* La2IBr2 (C2/m, monoclinic): r²SCAN+rVV10 V/N 36 Å³/atom